Computed values

bare TiN(100), reaction [C2H5S]* + MoCl5 → Cl* + [C2H5S]MoCl4* at a full inhibitor layer of diethyl disulfide (bound by Et2S2 → 2 C2H5S*; 2.8 per nm²), less one molecule per cell,, 1.78 nm² cell by optB88-vdW//r2SCAN+rVV10 (remark: not checked against measurements; from a constrained structure, not a true saddle) -> E_TS relative to the separated reactants -3.34 eV
amorphous SiO2 after drying, with exposed, strained Si and a free OH coverage of 1.4 per nm², reaction O-H* + HfCl4 → O-HfCl3* + HCl, A = 1.45 nm², P = 10 Pa by transition-state theory on r2SCAN+rVV10 (remark: this method missed its lab check on sticking probabilities; a lower path may exist; one patch of a glass that a learned potential made; the slab has a lower form; with estimated vibrations) -> log10 of the site-normalised net rate (s⁻¹) at 150 °C, parallel reactions not considered 2.7, log10 of the site-normalised net rate (s⁻¹) at 250 °C, parallel reactions not considered 2.5, log10 of the site-normalised net rate (s⁻¹) at 350 °C, parallel reactions not considered 2.0, log10 of the site-normalised net rate (s⁻¹) at 450 °C, parallel reactions not considered 1.7
clean (110) surface of tungsten, WOCl4 adsorbed on a full inhibitor layer of aniline (bound by aniline → C6H6N* + ½ H2; 2.7 per nm²), slab cell with a surface area of 1.48 nm² by transition-state theory on optB88-vdW//r2SCAN+rVV10 (remark: not checked against measurements; each molecule is taken to wait as the bound ion; the adsorbed precursor is ionized, so this holds only at about one per cell; with estimated vibrations) -> Arrhenius activation energy of molecular desorption at 400 °C 1.74 eV, log10[k_des,mol (s⁻¹)] at 250 °C -0.1, log10[k_des,mol (s⁻¹)] at 400 °C 3.7, log10[k_des,mol (s⁻¹)] at 550 °C 6.0
bare Pt(111), reaction Ru(tmm)(CO)3 → C7H5O3Ru* + H* (by C-H scission; Ru(tmm)(CO)3 = tricarbonyl(trimethylenemethane)ruthenium) at a full inhibitor layer of 3-hexyne (bound by hexyne → C6H9* + ½ H2; 3.0 per nm²), 1.67 nm² cell by r2SCAN+rVV10 (remark: an unconfirmed saddle) -> Bader partial charge on the reacting C atom in the transition-state structure -0.14 e, Bader partial charge on the reacting H atom in the transition-state structure 0.08 e
bare Ru(0001), tris(acetylacetonato)rhodium adsorbed on a full inhibitor layer of aniline (bound by aniline → C6H6N* + ½ H2; 1.9 per nm²), less one molecule per cell,, 1.57 nm² cell by r2SCAN+rVV10 -> minimum interatomic distance between O of the adsorbed molecule and Ru of the substrate surface 2.14 Å, minimum interatomic distance between C of the adsorbed molecule and Ru of the substrate surface 2.13 Å, height of the precursor's Rh relative to the undisturbed layer's topmost non-H atom 1.3 Å, adsorbate net charge from Bader analysis -0.99 e
clean (110) surface of molybdenum, reaction C12H28NSi* → CH2* + C11H26NSi* at a full inhibitor layer of (dimethylamino)dimethyl(octyl)silane (bound by SiMe2(nOct)(NMe2) → SiC12H28N* + ½ H2; 2.6 per nm²), slab cell with a surface area of 1.54 nm² by transition-state theory on r2SCAN+rVV10 (remark: this method missed its lab check on layers' densities and losses; an unconfirmed saddle; faster ways of decomposing weren't searched; the product can fall back, so it assumes a further step that takes 1 s; the products may lie far above their lowest places; with estimated vibrations) -> log10 of the site-normalised net rate (s⁻¹) at 150 °C, parallel reactions not considered -2.8, log10 of the site-normalised net rate (s⁻¹) at 250 °C, parallel reactions not considered -2.2, log10 of the site-normalised net rate (s⁻¹) at 350 °C, parallel reactions not considered -1.9, log10 of the site-normalised net rate (s⁻¹) at 450 °C, parallel reactions not considered -1.6
amorphous Al2O3 with 7.2 OH per 100 Å² of surface, reaction [C6H6N]* + ZnEt2 → Et* + [C6H6N]ZnEt (ZnEt2 = diethylzinc) at a full inhibitor layer of aniline (bound by aniline + OH* → C6H6N* + H2O; 4.5 per nm²), A = 1.11 nm², P = 10 Pa by transition-state theory on r2SCAN+rVV10 (remark: not checked against measurements; a higher saddle may lie on the way; one patch of a glass that a learned potential made; the slab has a lower form; with estimated vibrations) -> log10(A / s⁻¹) for the reaction from the adsorbed state at 250 °C 11.7, lg(k/s⁻¹) for the reaction starting from the adsorbed state, 250 °C -12.1
bare Cu(111), reaction [C2H3O2]* + CoCp(CO)2 → [C2H3O2]Co(C5H5)(CO)* + CO (CoCp(CO)2 = dicarbonyl(cyclopentadienyl)cobalt) at a full inhibitor layer of acetic acid (bound by AcOH → C2H3O2* + ½ H2; 6.7 per nm²), 1.48 nm² cell by rev-vdW-DF2//r2SCAN+rVV10 (remark: not checked against measurements; its electronic state is in doubt) -> E_TS relative to the separated reactants 1.43 eV, reaction barrier from the adsorbed state 1.81 eV
H-terminated Si(100)-(2×1), one H per surface dimer atom, reaction Mo(NtBu)2(NMe2)2 → MoC12H30N4(H)* (in which the surface's Si-H bond parts, with what it took from the surface in brackets; Mo(NtBu)2(NMe2)2 = bis(tert-butylimido)bis(dimethylamido)molybdenum), slab cell with a surface area of 2.36 nm² by rev-vdW-DF2//r2SCAN+rVV10 (remark: not checked against measurements) -> reaction energy to the adsorbed products, relative to the separated reactants -0.37 eV
amorphous HfO2 with 6.7 OH per 100 Å² of surface, reaction O-H* + GaMe3 → O-GaMe2* + CH4 (GaMe3 = trimethylgallium) at a full inhibitor layer of (dimethylamino)trimethylsilane (bound by SiMe3(NMe2) + H* → SiC3H9* + C2H7N; 2.5 per nm²), A = 1.19 nm², P = 10 Pa by transition-state theory on HSE06-D3(BJ)//r2SCAN+rVV10 (remark: not checked against measurements; one patch of a glass that a learned potential made; with estimated vibrations) -> k_B T² d ln k/dT for the reaction from the adsorbed state at 250 °C 0.66 eV, lg(k/s⁻¹) for the reaction starting from the adsorbed state, 250 °C 6.8, decadic logarithm of the reverse reaction rate constant, k in s⁻¹, at 250 °C -4.0, log10 of the reaction probability at 250 °C -5.8
hydroxylated hexagonal La2O3(0001) (10.0 OH/nm²), reaction [C4H9S]* + Hf(NMe2)4 → NMe2* + [C4H9S]Hf(NMe2)3 (Hf(NMe2)4 = tetrakis(dimethylamido)hafnium) at a full inhibitor layer of butanethiol (bound by BuSH + OH* → C4H9S* + H2O; 5.8 per nm²), less one molecule per cell,, A = 1.20 nm², P = 10 Pa by transition-state theory on r2SCAN+rVV10 (remark: not checked against measurements; from a constrained structure, not a true saddle; other bonds change too; the slab has a lower form; the surface has many forms, and lower ones may exist; with estimated vibrations) -> k_B T² d ln k/dT for the reaction from the adsorbed state at 250 °C 4.06 eV, log10(A / s⁻¹) for the reaction from the adsorbed state at 250 °C 7.2, lg(k/s⁻¹) for the reaction starting from the adsorbed state, 250 °C -31.9, log10 of the reaction probability at 250 °C -44.9
amorphous Ta2O5 with 4.7 OH per nm², carrying the product of O-H* + Ru(EtCp)(dmpd) → O-Ru(EtCp)* + Hdmpd, reaction Ru(EtCp)* + H2 → RuH* + EtCpH, 1.27 nm² cell, gas at 10 Pa by transition-state theory on rev-vdW-DF2//r2SCAN+rVV10 (remark: not checked against measurements; a bond of the adsorbed molecule is much longer than in the gas; a structure isn't fully relaxed; from a constrained structure, not a true saddle; one patch of a glass that a learned potential made; the precursor's own reaction is doubtful; the slab has a lower form; with estimated vibrations) -> log10 of the site-normalised net rate (s⁻¹) at 150 °C, parallel reactions not considered -38.8, log10 of the site-normalised net rate (s⁻¹) at 250 °C, parallel reactions not considered -29.9, log10 of the site-normalised net rate (s⁻¹) at 350 °C, parallel reactions not considered -23.9, log10 of the site-normalised net rate (s⁻¹) at 450 °C, parallel reactions not considered -19.6
H-terminated Ge(100)-(2×1), one H per surface dimer atom, reaction Ge-H* + MoO2Cl2 → Ge-(MoO2Cl2·H)*, A = 1.28 nm², P = 10 Pa by transition-state theory on rev-vdW-DF2//r2SCAN+rVV10 (remark: this method missed its lab check on sticking probabilities; with estimated vibrations) -> lg(k/s⁻¹) for the reaction starting from the adsorbed state, 250 °C 5.5
non-crystalline Si3N4 with 4.3 surface NH2 and 4.3 surface NH per square nanometer, MoO2Cl2 adsorbed on a full inhibitor layer of octylphosphonic acid (bound by OctPO3H2 + NH2* → PC8H18O3* + NH3; 4.3 per nm²), A = 1.16 nm², P = 10 Pa by transition-state theory on HSE06-D3(BJ)//r2SCAN+rVV10 (remark: not checked against measurements; one patch of a glass that a learned potential made; the slab has a lower form; with estimated vibrations) -> log10 of the equilibrium fractional coverage of the molecular (non-dissociated) precursor state at 400 °C, ignoring its reactions -10.0
bare cubic TaN(100), distorted, reaction Si(nPr)(OMe)3 → C6H15O3Si* + H* (by C-H scission, on the surface's metal atoms; Si(nPr)(OMe)3 = trimethoxy(propyl)silane), 1.54 nm² cell, gas at 10 Pa by transition-state theory on r2SCAN+rVV10 (remark: this method missed its lab check on sticking probabilities; a structure isn't fully relaxed; its electronic state is in doubt; the ideal slab's distortion is peculiar to this cell) -> k_B T² d ln k/dT for the reaction from the adsorbed state at 250 °C 1.07 eV, log10(A / s⁻¹) for the reaction from the adsorbed state at 250 °C 11.7, lg(k/s⁻¹) for the reaction starting from the adsorbed state, 250 °C 1.4, decadic logarithm of the reverse reaction rate constant, k in s⁻¹, at 250 °C -1.6, log10 of the reaction probability at 250 °C 0.0
disordered RuO2 layer on Ru(0001), with 3.8 OH per nm² (a model of ruthenium's native oxide), reaction [C5H5N]* + Ru(tmm)(CO)3 → [C5H5N]Ru(tmm)(CO)2* + CO (Ru(tmm)(CO)3 = tricarbonyl(trimethylenemethane)ruthenium) at a full inhibitor layer of pyridine (bound by pyridine → pyridine*; 1.9 per nm²), less one molecule per cell,, 1.57 nm² cell, gas at 10 Pa by transition-state theory on optB88-vdW//r2SCAN+rVV10 (remark: not checked against measurements; a product has no bond to the surface, and might desorb; from a constrained structure, not a true saddle; its electronic state is in doubt; one patch of a glass that a learned potential made; other bonds change too; with estimated vibrations) -> log10 of the site-normalised net rate (s⁻¹) at 150 °C, parallel reactions not considered -19.7, log10 of the site-normalised net rate (s⁻¹) at 250 °C, parallel reactions not considered -15.9, log10 of the site-normalised net rate (s⁻¹) at 350 °C, parallel reactions not considered -13.5